Compound	Symmetry	Functional	Remark	Result
BaCu2Sb2	P4/nmm	Meep, on r²SCAN	-	wire-grid extinction ratio (ER) at λ = 365 nm 28.9 dB; transmittance of the wire-grid polariser at a wavelength of 365 nm 66 %
Al4InRh5	P4/mmm, #123	r2SCAN	-	modulus of elasticity in shear 103 GPa; elastic modulus 264 GPa
Cu2CdSiTe2Se2	Fmm2	r2SCAN	-	average volume per atom 25 Å^3/atom
Bi2Ti2O7	Fd-3m	HSE06	-	net magnetic moment μ 0.0 μB per atom
Zn2MgTe3	Cc, #9	HSE06	-	calculated minimum direct energy gap 2.59 eV; calculated E_gap with SO coupling 2.29 eV
Cd4NaO5	Immm, #71	r²SCAN+rVV10	-	average volume per atom 13 Å^3/atom
Al2GeSe	I-42d, #122	a thermal average over PBEsol's bands (fitted to HSE06's)	-	electron conductivity effective mass (HSE06) 0.427 m0
Sn4CoLa2	Amm2, #38	r2SCAN	-	principal plasma energy ratio ħω_p,mid/ħω_p,max 0.53; solar absorptance of a flat surface 47 %; luminous transmittance in daylight (10 nm film) 25 %; plasmonic figure of merit −ε′/ε″ at 633 nm 0.00; reflectance at 633 nm 52 %; 633 nm reflectivity contrast between light polarizations 5 points
Mo2CuO7	P2/c, #13	r²SCAN+U	without LO-TO splitting	top zone-centre optical mode 1002 1/cm
Al4GeO7	Pmn21, #31	DD-r²SCANH with spin-orbit coupling	-	calculated VBM–CBM gap 7.0 eV
TiZrTe4	P2/m, #10	the bands' velocities (r²SCAN, with PBEsol's spin-orbit correction)	-	unscreened plasma frequency (r2SCAN, spin-orbit corrected where applicable) 1.70 eV
PtSi3P2	P1, #1	r2SCAN	-	average volume per atom 17 Å^3/atom